Calculated properties

With DFT (PBEsol), we obtain for Zn substituting for Ru in NbRu2Al in Fm-3m (1 in 16) a DOS near E_F (about ±0.4 eV) of 0.205 states/eV per atom. With HSE06 hybrid DFT, we obtain for hexagonal Ru4Rh3 in P63/m a DOS near E_F (about ±0.4 eV) of 0.796 states/eV per atom. With r2SCAN+D3(BJ), we obtain for the point defect Ir_Os in tetragonal CsRb2OsO4 in I-4m2 (1-in-4 replacement) (remark: doubtful: the cell's symmetry or starting geometry may have kept it from a lower structure) a DOS near E_F (about ±0.4 eV) of 0.316 states/eV per atom and a spin polarization near E_F of 95.70 %. Calculations on the point defect Nb_Ti (site 3 of 3) in rhombohedral CrTi3TaC5 in R3m (1-in-12 replacement) with DFT (PBEsol) (remark: doubtful: the cells may differ in a second way, such as a distortion that only some of them made, so their differences needn't come from the stated change) yield a DOS near E_F (about ±0.4 eV) of 0.330 states/eV per atom, a spin polarization near E_F of 7.26 %, a M_tot per cell of 0.776 μ_B and a maximum site-projected spin moment of 0.661 μ_B. Calculations on monoclinic Ti5ZnAl2 in C2/m with r2SCAN meta-GGA yield a DOS near E_F (about ±0.4 eV) of 0.928 states/eV per atom. With HISS, we obtain for the point defect Al_Ga in hexagonal V2GaC in P63/mmc (1-in-8 replacement) a DOS near E_F (about ±0.4 eV) of 0.424 states/eV per atom. Calculations on the point defect In_i^{0} in tetragonal Mg9In2Sn in P4/mmm (24-atom host supercell) with DFT (PBEsol) yield a DOS near E_F (about ±0.4 eV) of 0.391 states/eV per atom. With r2SCAN+rVV10, we obtain for orthorhombic Cu2CdSnSe2Te2 in Fmm2 a DOS near E_F (about ±0.4 eV) of 0.115 states/eV per atom. Calculations on the point defect Si_In (next to 1 As and 5 Sb) in monoclinic In7As3Sb4 in C2/m (1-in-21 replacement) with rev-vdW-DF2 yield a DOS near E_F (about ±0.4 eV) of 0.514 states/eV per atom. With r2SCAN-L, we obtain for the point defect Al_Si (site 4 of 5) in monoclinic Ta3Si5C8 in Pm (1-in-10 replacement) a DOS near E_F (about ±0.4 eV) of 0.363 states/eV per atom. Calculations on the point defect H_i^{0} in rhombohedral Cu4Al3 in R-3 (28-atom host supercell) with DFT (PBEsol) yield a DOS near E_F (about ±0.4 eV) of 0.223 states/eV per atom. Calculations on the point defect Hg_Ga in tetragonal Mg5GaSn in P4/mmm (1-in-8 replacement) with r2SCAN+SOC (remark: doubtful) yield a DOS near E_F (about ±0.4 eV) of 0.250 states/eV per atom.